{"formula": "SnGeSb2Te5", "sg": "Cm", "case": "+2% uniaxial strain along [001]", "xc": "HSE03", "computed E_gap [eV]": 0.00}
{"formula": "cadmium sulphide (CdS)", "sg": "P6_3mc", "xc": "revPBE", "computed E_gap [eV]": 1.19, "expt.": "CdS (sphalerite, F-43m): band gap 2.42 eV (298 K)"}